According to DFT (r2SCAN), polar orthorhombic (Pca21) HfO2 with Ce on 9.38% of the cation sites (stress-free, one quasi-random Hf29Ce3O64 cell, uniform polarization reversal through the tetragonal structure) (remark: the same calculation in r2SCAN+rVV10 missed its lab check; real films switch at far lower fields) has an intrinsic coercive field from the path's steepest slope (forward) of 15.6 MV/cm and an intrinsic coercive field from the path's steepest slope (backward) of 14.3 MV/cm. According to DFT-PBEsol, La-doped wurtzite Al0.67Sc0.33N with La on 12.5% of cation sites (stress-free, one quasi-random Al26Sc16La6N48 cell, uniform polarization reversal through the layered hexagonal structure) (remark: the same calculation in r2SCAN+rVV10 missed its lab check; real films switch at far lower fields) has an intrinsic coercive field from the path's steepest slope (forward) of 15.9 MV/cm and an intrinsic coercive field from the path's steepest slope (backward) of 17.8 MV/cm. According to r2SCAN+rVV10, the polar Pca2₁ phase of HfO2 with 25 cat.% Zr (stress-free, one quasi-random Hf24Zr8O64 cell, uniform polarization reversal with oxygen crossing the cation planes, through Pbcm) (remark: this method missed its lab check; real films switch at far lower fields) has an intrinsic coercive field from the path's steepest slope (forward) of 16.5 MV/cm and an intrinsic coercive field from the path's steepest slope (backward) of 16.5 MV/cm. According to DFT (r2SCAN), nickel-doped HfO2 in the polar Pca2_1 phase, Ni on 9.38% of cation sites with compensating V_O on 4.69% of O sites (stress-free, one quasi-random Hf29Ni3O61 cell, uniform polarization reversal through the tetragonal structure) (remark: the same calculation in r2SCAN+rVV10 missed its lab check; probably an upper bound; an electronic state is unsure; real films switch at far lower fields) has an intrinsic coercive field from the path's steepest slope (forward) of 11.2 MV/cm and an intrinsic coercive field from the path's steepest slope (backward) of 7.5 MV/cm. At the DFT (r2SCAN) level, (Mg, Hf)-codoped w-GaN with Mg on 16.7% and Hf on 16.7% of cation sites (stress-free, one quasi-random Ga32Mg8Hf8N48 cell, uniform polarization reversal through the layered hexagonal structure) (remark: the same calculation in r2SCAN+rVV10 missed its lab check; real films switch at far lower fields) shows an intrinsic coercive field from the path's steepest slope (forward) of 22.5 MV/cm and an intrinsic coercive field from the path's steepest slope (backward) of 23.4 MV/cm. At the DFT (r2SCAN) level, Mg-doped wurtzite ZnO with Mg on 33.3% of cation sites (stress-free, one quasi-random Zn32Mg16O48 cell, uniform polarization reversal through the layered hexagonal structure) (remark: the same calculation in r2SCAN+rVV10 missed its lab check; real films switch at far lower fields) shows an intrinsic coercive field from the path's steepest slope (forward) of 13.2 MV/cm and an intrinsic coercive field from the path's steepest slope (backward) of 13.2 MV/cm. At the DFT (LDA) level, Y-doped wurtzite Al0.75Sc0.25N with Y on 12.5% of cation sites (stress-free, one quasi-random Al30Sc12Y6N48 cell, uniform polarization reversal through the layered hexagonal structure) (remark: the same calculation in r2SCAN+rVV10 missed its lab check; real films switch at far lower fields) shows an intrinsic coercive field from the path's steepest slope (forward) of 10.9 MV/cm and an intrinsic coercive field from the path's steepest slope (backward) of 11.0 MV/cm. At the DFT-PBEsol level, Sc-doped wurtzite AlN with Sc on 33.3% of cation sites ((0001) film at +3% biaxial strain, one quasi-random Al32Sc16N48 cell, uniform polarization reversal through the layered hexagonal structure) (remark: the same calculation in r2SCAN+rVV10 missed its lab check; real films switch at far lower fields) shows an intrinsic coercive field from the path's steepest slope (forward) of 5.5 MV/cm and an intrinsic coercive field from the path's steepest slope (backward) of 5.4 MV/cm. According to r2SCAN+rVV10, nickel-doped HfO2 in the polar Pca2_1 phase, Ni on 6.25% of cation sites with compensating V_O on 3.12% of O sites (stress-free, one quasi-random Hf30Ni2O62 cell, uniform polarization reversal with oxygen crossing the cation planes, through Pbcm) (remark: this method missed its lab check; real films switch at far lower fields) has an intrinsic coercive field from the path's steepest slope (forward) of 28.7 MV/cm and an intrinsic coercive field from the path's steepest slope (backward) of 16.4 MV/cm. According to DFT (r2SCAN), iron-doped ZrO2 in the polar Pca2_1 phase, Fe on 12.5% of cation sites with compensating V_O on 3.12% of O sites (stress-free, one quasi-random Zr28Fe4O62 cell, uniform polarization reversal with the polar and spacer layers swapping roles) (remark: the same calculation in r2SCAN+rVV10 missed its lab check; real films switch at far lower fields) has an intrinsic coercive field from the path's steepest slope (forward) of 11.0 MV/cm and an intrinsic coercive field from the path's steepest slope (backward) of 4.7 MV/cm. At the DFT (r2SCAN) level, indium-doped HfO2 in the polar Pca2_1 phase, In on 6.25% of cation sites with compensating V_O on 1.56% of O sites (stress-free, one quasi-random Hf30In2O63 cell, uniform polarization reversal through the tetragonal structure) (remark: the same calculation in r2SCAN+rVV10 missed its lab check; real films switch at far lower fields) shows an intrinsic coercive field from the path's steepest slope (forward) of 16.1 MV/cm and an intrinsic coercive field from the path's steepest slope (backward) of 16.3 MV/cm. At the DFT-PBEsol level, the polar Pca2₁ phase of Hf0.5Zr0.5O2 with 6.25 cat.% Ge ((111) film at -1% biaxial strain, one quasi-random Hf15Zr15Ge2O64 cell, uniform polarization reversal with the polar and spacer layers swapping roles) (remark: the same calculation in r2SCAN+rVV10 missed its lab check; real films switch at far lower fields) shows an intrinsic coercive field from the path's steepest slope (forward) of 8.6 MV/cm and an intrinsic coercive field from the path's steepest slope (backward) of 8.9 MV/cm. At the r2SCAN+rVV10 level, Ga-doped wurtzite Al0.67Sc0.33N with Ga on 33.3% of cation sites (stress-free, one quasi-random Sc16Al16Ga16N48 cell, uniform polarization reversal through the layered hexagonal structure) (remark: this method missed its lab check; real films switch at far lower fields) shows an intrinsic coercive field from the path's steepest slope (forward) of 16.9 MV/cm and an intrinsic coercive field from the path's steepest slope (backward) of 17.2 MV/cm. According to DFT-PBEsol, the polar Pca2₁ phase of HfO2 with 6.25 cat.% Ce ((111) film at -2% biaxial strain, one quasi-random Hf30Ce2O64 cell, uniform polarization reversal with oxygen crossing the cation planes, through Pbcm) (remark: the same calculation in r2SCAN+rVV10 missed its lab check; real films switch at far lower fields) has an intrinsic coercive field from the path's steepest slope (forward) of 19.5 MV/cm and an intrinsic coercive field from the path's steepest slope (backward) of 18.4 MV/cm. According to r2SCAN+rVV10, orthorhombic Pca2_1 ZrO2 with Gd and Si on 6.25% and 3.12% of the cation sites and compensating V_O on 1.56% of the O sites (stress-free, one quasi-random Zr29Gd2SiO63 cell, uniform polarization reversal through the tetragonal structure) (remark: this method missed its lab check; real films switch at far lower fields) has an intrinsic coercive field from the path's steepest slope (forward) of 9.6 MV/cm and an intrinsic coercive field from the path's steepest slope (backward) of 6.1 MV/cm. At the DFT-PBEsol level, the polar Pca2₁ phase of ZrO2 with 6.25 cat.% Ce ((001) film at +1% biaxial strain, one quasi-random Zr30Ce2O64 cell, uniform polarization reversal with the polar and spacer layers swapping roles) (remark: the same calculation in r2SCAN+rVV10 missed its lab check; real films switch at far lower fields) shows an intrinsic coercive field from the path's steepest slope (forward) of 8.4 MV/cm and an intrinsic coercive field from the path's steepest slope (backward) of 8.3 MV/cm. At the DFT (LDA) level, dysprosium-doped HfO2 in the polar Pca2_1 phase, Dy on 12.5% of cation sites with compensating V_O on 3.12% of O sites (stress-free, one quasi-random Hf28Dy4O62 cell, uniform polarization reversal with oxygen crossing the cation planes, through Pbcm) (remark: the same calculation in r2SCAN+rVV10 missed its lab check; real films switch at far lower fields) shows an intrinsic coercive field from the path's steepest slope (forward) of 23.5 MV/cm and an intrinsic coercive field from the path's steepest slope (backward) of 29.7 MV/cm. At the r2SCAN+rVV10 level, the polar Pca2₁ phase of HfO2 with 3.12 cat.% Ce (stress-free, one quasi-random Hf31CeO64 cell, uniform polarization reversal through the tetragonal structure) (remark: this method missed its lab check; real films switch at far lower fields) shows an intrinsic coercive field from the path's steepest slope (forward) of 18.0 MV/cm and an intrinsic coercive field from the path's steepest slope (backward) of 18.3 MV/cm. According to DFT (LDA), calcium-doped HfO2 in the polar Pca2_1 phase, Ca on 3.12% of cation sites with compensating V_O on 1.56% of O sites ((111) film at -2% biaxial strain, one quasi-random Hf31CaO63 cell, uniform polarization reversal with the polar and spacer layers swapping roles) (remark: the same calculation in r2SCAN+rVV10 missed its lab check; real films switch at far lower fields) has an intrinsic coercive field from the path's steepest slope (forward) of 13.0 MV/cm and an intrinsic coercive field from the path's steepest slope (backward) of 10.0 MV/cm. According to DFT (LDA), calcium-doped Hf0.5Zr0.5O2 in the polar Pca2_1 phase, Ca on 3.12% of cation sites with compensating V_O on 1.56% of O sites ((001) film at -2% biaxial strain, one quasi-random Zr16Hf15CaO63 cell, uniform polarization reversal with the polar and spacer layers swapping roles) (remark: the same calculation in r2SCAN+rVV10 missed its lab check; real films switch at far lower fields) has an intrinsic coercive field from the path's steepest slope (forward) of 9.1 MV/cm and an intrinsic coercive field from the path's steepest slope (backward) of 8.8 MV/cm. At the DFT (r2SCAN) level, yttrium-doped Hf0.5Zr0.5O2 in the polar Pca2_1 phase, Y on 6.25% of cation sites with compensating V_O on 1.56% of O sites ((001) film at +1% biaxial strain, one quasi-random Hf15Zr15Y2O63 cell, uniform polarization reversal with oxygen crossing the cation planes, through Pbcm) (remark: the same calculation in r2SCAN+rVV10 missed its lab check; real films switch at far lower fields) shows an intrinsic coercive field from the path's steepest slope (forward) of 17.7 MV/cm and an intrinsic coercive field from the path's steepest slope (backward) of 17.2 MV/cm. At the r2SCAN+rVV10 level, Hf0.5Zr0.5O2:(Lu,Ta) in the polar Pca2₁ phase, on 12.5% and 12.5% of cation sites respectively (stress-free, one quasi-random Hf12Zr12Lu4Ta4O64 cell, uniform polarization reversal with oxygen crossing the cation planes, through Pbcm) (remark: this method missed its lab check; real films switch at far lower fields) shows an intrinsic coercive field from the path's steepest slope (forward) of 16.2 MV/cm and an intrinsic coercive field from the path's steepest slope (backward) of 16.8 MV/cm. According to r2SCAN+rVV10, magnesium-doped ZrO2 in the polar Pca2_1 phase, Mg on 3.12% of cation sites with compensating V_O on 1.56% of O sites ((001) film at -3% biaxial strain, one quasi-random Zr31MgO63 cell, uniform polarization reversal with oxygen crossing the cation planes, through Pbcm) (remark: this method missed its lab check; real films switch at far lower fields) has an intrinsic coercive field from the path's steepest slope (forward) of 14.6 MV/cm and an intrinsic coercive field from the path's steepest slope (backward) of 15.4 MV/cm. At the DFT (r2SCAN) level, manganese-doped HfO2 in the polar Pca2_1 phase, Mn on 6.25% of cation sites with compensating V_O on 3.12% of O sites (stress-free, one quasi-random Hf30Mn2O62 cell, uniform polarization reversal with oxygen crossing the cation planes, through Pbcm) (remark: the same calculation in r2SCAN+rVV10 missed its lab check; real films switch at far lower fields) shows an intrinsic coercive field from the path's steepest slope (forward) of 18.4 MV/cm and an intrinsic coercive field from the path's steepest slope (backward) of 18.5 MV/cm.